Simulation summary

AlN, Si_N, net spin moment: 2 μB for charge +1, 1 μB for charge 0; HISS (remark: the carrier changes its orbital on the way; such barriers missed their lab check, and real ones can be far lower); activation barrier for capture of a hole at charge 0, Marcus model 1.06 eV
TiI4* → TiI3* + I* on Si-terminated C54-TiSi2(111) with 10.3 Cl/nm² preadsorbed, slab area 1.36 × 10⁻¹⁴ cm² per cell; RPBE//rev-vdW-DF2 (remark: the layer has a lower arrangement that the search missed; the surface itself rearranges; counts from the reactant's rearranged layer; the top may be too high, as its layer is in a higher form than the reactant's; may include a further rebuilding of the surface; it binds differently on the clean surface; the clean surface's value is doubtful); change in transition-state energy from the clean surface, with both energies relative to the gas 1.89 eV
m-HfO2, La_Hf–H_i pair, N↑ − N↓ equivalent to 1 μB at q = -1 and 0 μB at q = -2, higher-lying local minimum at q = -1; DD-r2SCAN + one-dimensional multiphonon theory with HSE06 coupling (remark: one charge is never the lowest (negative U); the host also self-traps holes; from an extrapolated curve; other routes probably dominate; near or past the s-wave limit, so it only shows fast capture; depends on where the coupling is taken; such values missed their lab check badly, and real capture can be far faster); hole capture cross section by direct multiphonon emission at room temperature for the defect in charge state -2 2.8e-18 cm²
the gas-phase dissociative electron attachment e⁻ + Me2S → SMe⁻ + CH3, parent molecule: dimethyl sulfide; r2SCAN-D4//ωB97X-D3(BJ) (remark: not checked against measurements); thermochemical threshold at 0 K 1.15 eV
cyclo[C(CH3)CH2CH2CH2CH2]* → cyclo[C(CH3)CH2CH2CH2CH]* + H* on Rh(111); harmonic transition-state theory on optB88-vdW//rev-vdW-DF2 (remark: the same calculation in rev-vdW-DF2 missed its lab check on barriers); log₁₀ of the forward rate constant kf (s⁻¹) at 200 °C 10.5; log₁₀ of the forward rate constant kf (s⁻¹) at 300 °C 10.9; log₁₀ of the forward rate constant kf (s⁻¹) at 400 °C 11.2; log10(k_rev/s⁻¹) at 300 °C, per site at unit coverages 6.1
substitutional fluorine impurity (F_O) in an amorphous oxide of In and Ga in the atomic ratio 3:1, parent site O, CN = 4: Ga (1.97 Å), In (2.12, 2.19, 2.32 Å); HSE06 (remark: a learned potential made the glass; not checked against measurements; one site in one model); (+1/−1) thermodynamic transition level below the conduction band edge -1.21 eV
Al(iPr-amd)(CH3) adsorbed on Cu(111), iPr-amd: N,N'-diisopropylacetamidinate; optB88-vdW//rev-vdW-DF2 (remark: the same calculation in rev-vdW-DF2 missed its lab check); E_f (vs. Al(s), CH4(g), NH3(g), H2(g)) 4.39 eV
aqueous [Ca(C2H4NO2)(H2O)5]⁺, pentagonal bipyramidal, singlet, ligand bound by 2 carboxyl O; ligand, in any protonation state: glycinate; B3LYP-D4/C-PCM with no outer waters; harmonic frequency of the highest-energy normal mode 3857 cm-1
gold in place of an tantalum atom in amorphous Ta2N, averaged over sites; RPBE on r2SCAN geometries (remark: not checked against measurements; a learned potential made the glass; some hops differ from the host atom's; only 1 site gave a value; sites were chosen for an easy hop of the host's atom); energy gained on bringing a Ta vacancy from far away to a neighbouring site 0.53 eV; vacancy-hop activation energy relative to Ta self-diffusion (migration barrier difference minus binding energy) -0.95 eV
tetragonal GeO2, In_Ge, in the q = -1 charge state; PBEsol; In–O distance to the 6 nearest O neighbors 2.07 Å; harmonic indium–oxygen stretch constant for the 6 closest oxygen atoms 9.8 eV/Å²
organosilicate glass (SiCOH) with CH3/Si = 2/3 (Si27C18O45H54 model), reaction Si-O + HCl → Si-Cl + H-O of one molecule with one Si-O bond, attack on Si bonded to 3 O and 1 C, cleaving one typical 1.62 Å bond to O that bridges 2 Si at 150°; transition-state theory on r2SCAN+rVV10 (remark: not checked against measurements; the glass is a bond-switching model; may be several orders of magnitude too high; rough, as the saddle's unstable mode wasn't resolved; no tunnelling or back reaction); lg k at 25 °C (rate constant k in s⁻¹, reactant molecule already beside the bond) -17.9; log10(r/s⁻¹) for the per-bond rate r at 25 °C and an equilibrium gas pressure of 1 bar -18.9
MgCp2 adsorbed on fluorinated α-Al2O3(0001), with 15.3 bridging F per nm², coverage 0.73 per nm², intact; rev-vdW-DF2//r2SCAN+rVV10 (remark: not checked against measurements); energy of adsorption, negative when adsorption is favorable -0.34 eV
aqueous Si(OH)3-OSiH3 + F⁻ reaction (Si–O cleavage, SiO2 cluster model), 1 M etchant, 2 more waters treated explicitly, associative channel; r2SCAN-D4/SMD//B3LYP-D4 (remark: this method missed its lab check); ΔG(separated reactants → reactant complex) at 25 °C -13.1 kJ mol⁻¹; activation free energy from the separated reactants to the first transition state (Si–F bond formation) at 25 °C 17.0 kJ mol⁻¹; Gibbs free energy change for forming the intermediate adduct from the separated reactants at 25 °C 5.3 kJ mol⁻¹; Gibbs energy at 25 °C of the second transition state, where the silicon–oxygen bond breaks, referenced to infinitely separated reactants 32.8 kJ mol⁻¹; G(product complex) − G(separated reactants) at 25 °C -1.3 kJ mol⁻¹
Mo in Im-3m, Zr on Mo's site at the ⟨100⟩ edge dislocation, Burgers vector ⟨100⟩, line along ⟨011⟩, glide plane (011), one defect per 8.9 Å of line; r2SCAN on PBEsol geometries (remark: this method missed its lab check in other metals); binding energy to the dislocation (positive = attractive) 1.27 eV
the first transition state in the aqueous cleavage of the Si-N bond of Si(NH2)3-NHCH3 (a cluster model of SiCN) by HF2⁻, 3 further explicit waters, etchant at 1 mol/L, associative path; at this point: Si-F forms; ωB97M-V/SMD//B3LYP-D4; Si-N WBO (bond to leaving group) 0.54; intrinsic atomic orbital partial charge on the central silicon atom 1.75 e; IAO charge on the leaving N -0.65 e; WBI of the forming Si–F bond 0.14
Li2PdAl in F-43m; r2SCAN+SOC + Boltzmann transport (remark: the same calculation in r2SCAN missed its lab check); phonon-limited electrical resistivity at 295 K 7.55 μΩ cm; phonon-limited electrical resistivity at 373 K 9.87 μΩ cm; phonon-limited electrical resistivity at 673 K 18.6 μΩ cm
amorphous HfO2 on single-layer WS2, Hf atom (bonded to 6 O at 1.93 to 2.26 Å; 6.6 Å into the amorphous HfO2 from the interface) in a stack; HSE06 ΔSCF on HSE06+D3(BJ) geometries (remark: atoms' shifts narrowly missed their lab check; one small model of the interface; the frozen core made Hf's shifts 21% too large in test molecules); Hf 4f CLS vs. mean BE inside a-HfO2 0.10 eV
MgO, H_i, q = +1, defect density 1×10²⁰ cm⁻³, without phonon-carrier scattering; r2SCAN + T-matrix and Boltzmann transport (remark: this method missed its lab check on dopants that give free carriers; the defect's scattering is probably a little low); reduction in lattice thermal conductivity at room temperature 21 %; 300 K thermal resistivity rise due to defects 4.8 m K/kW
underdense amorphous InGaZnO4 of density 5.53 g/cm³, O atom (bonded to 1 In, 1 Ga and 1 Zn; 2.82 Å from the defect) at an O vacancy holding two H (charge 0; as two H on metals; the missing O was bonded to 1 In and 2 Ga; nearest metals Ga at 1.6 Å, In at 2.2 Å, Ga at 2.5 Å, Zn at 2.9 Å and Ga at 3.6 Å); r2SCAN (remark: not checked against measurements; a learned potential made the glass; with the core hole its sign may differ); O 1s binding energy shift without final-state effects, relative to the O average in the defect-free film -0.39 eV; initial-state contribution to the O 1s binding energy shift, referenced to the same atom with no defect present -0.08 eV
clean 2×1-reconstructed Si(001) surface, band of the symmetric Si-Cl stretch of Cl bonded to Si (one mode per cell) at the reacting site after the step SiH2Cl2(g) → SiHCl2* + H* (at the two atoms of one dimer (bare Si and bare Ge)), computational cell 2.4 nm² in area; r2SCAN+rVV10 (remark: not checked against measurements; this method's intensities are noisy on Si and Ge, and weak ones by twofold or more; the product may have lower forms); IR intensity per cell from the dynamic dipole normal to the surface 38 km/mol
dissociation of adsorbed Al(C2H5)2Cl into adsorbed Al(C2H5)2 and an adsorbed Cl atom on Al-terminated γ-TiAl(110); rev-vdW-DF2 (remark: this method missed its lab check; a reactant or product has no intact minimum); activation energy (Ea) relative to the adsorbed reactant state 0.22 eV; transition-state energy relative to the gas-phase reactant -1.28 eV
gas-phase dipolar dissociation e⁻ + W(CO)5(OH2) → W(CO)4(OH2)⁻ + CO⁺ + e⁻; ωB97M-V//ωB97X-D3(BJ) (remark: not checked against measurements); thermochemical threshold at 0 K 14.59 eV
an adlayer of atomic O on W(110), 1.14 nm² cell; optB88-vdW//rev-vdW-DF2 (remark: the surface itself rearranges; at best metastable in rev-vdW-DF2); mean energy of formation per adsorbate from O2(g) at 19.3 per nm² -3.37 eV
gas-phase reaction Hf(MeCp)2Me(OMe) + H2O → Hf(MeCp)Me(OH)(OMe) + MeCpH; PBE0-D3(BJ); imaginary frequency of the transition state (absolute value) 969 cm-1; transition-state O-H bond length (bond being broken) 1.312 Å; transition-state Hf-C bond length (bond being broken) 3.770 Å; C-H distance of the forming bond at the TS 1.321 Å; Hf-O distance of the forming bond at the TS 2.107 Å
loss of one O atom from adsorbed CH3C(CH)O to the Ni/Si-terminated NiSi(111) surface, leaving CH3CCH* and O*; rev-vdW-DF2; breaking C-O bond distance at the TS 1.81 Å; magnitude of the TS imaginary frequency with the slab atoms held fixed 375 cm-1; Bader charge on the adsorbate in the transition state (net) -2.49 e; zero-point energy correction to the forward activation energy -0.06 eV
gallium zinc oxide (amorphous, 1 Ga per 5 Zn), O atom (bonded to 3 Zn; 2.86 Å from the defect) at an O vacancy holding one H (charge +1; as H on metal; the missing O was bonded to 4 Zn; nearest metals Zn at 1.7 Å, Zn at 2.1 Å, Zn at 2.8 Å, Zn at 3.2 Å and Zn at 3.6 Å); HSE06 on r2SCAN geometries (remark: such values missed their lab check; a learned potential made the glass; includes a lasting rearrangement of the glass); ¹⁷O C_Q 4.99 MHz
beta-Si3N4 in P63/m, Si_N–V_N pair, charge -1, spin 1/2, on the N site with 3 Si at a mean 1.74 Å and the N site with 3 Si at a mean 1.74 Å, about C1 symmetry, nucleus: N with 3 Si at 1.72 to 1.77 Å, 1.77 Å from the atom with the most spin; HSE06 (remark: this charge is never the stable one); isotropic hyperfine parameter A_iso of ¹⁴N 18.1 MHz; b(¹⁴N) in A∥ = a + 2b 3.24 MHz; e²Qq/h (¹⁴N) -2.19 MHz; η_EFG 0.09; ∫(ρ↑ − ρ↓) dV over the atom's Voronoi cell 0.067 electrons; l = 0 projected spin population in the atom's PAW sphere 0.006 electrons
a 2-atom In cluster on Ta(110), lowest form found, unreacted with the surface; r2SCAN+rVV10 (remark: this method missed its lab check); average adatom–adatom binding energy per atom of the cluster, isolated-adatom reference (positive = attractive) 0.09 eV; E_detach (one atom to an isolated adatom) 0.17 eV; average binding energy per atom of the supported cluster, free-atom reference (positive = bound) 3.26 eV
[Ni(NO3)2(H2O)4](aq), octahedral, triplet, ligand bound by 2 O; ligand, in any protonation state: nitrate; B3LYP-D4/C-PCM with 12 explicit outer waters; Ni–O(ligand) distance (mean) 2.141 Å; average Ni–O distance to the coordinated water molecules 2.067 Å; total number of HBs donated to the outer solvating waters 6; H-bond count with outer waters (solute as acceptor) 6
gas-phase ion-pair formation e⁻ + Ge(dmamp) → Ge⁻ + dmamp⁺ (rearranged) + e⁻, dmamp: 1-dimethylamino-2-methyl-2-propoxo; r2SCAN-D4//ωB97X-D3(BJ) (remark: not checked against measurements); thermochemical threshold at 0 K 7.66 eV
cubic BAs, Al_i; HSE06 (remark: a lower state may be missing; a less sure level; this method missed its lab check on levels); zero-phonon line energy E_ZPL for capture of a hole by the defect with charge +1 0.95 eV; relaxation energy E_rel (hole capture, initial charge +1) 0.03 eV; peak photon energy emitted if hole capture by the +1 charge state is radiative 0.92 eV; photoluminescence linewidth at room temperature for recombination of a valence-band hole with the defect in charge state +1 0.09 eV
zinc-blende Si0.5Ge0.5 in F-43m, B_Ge–H_i pair, an ordered alloy, charge 0, C3v symmetry, local vibrational mode: the 2nd highest of 6, 2-fold degenerate; HSE06 at r2SCAN's lattice; harmonic frequency calculated in the 64-atom host supercell with one k-point 659 cm-1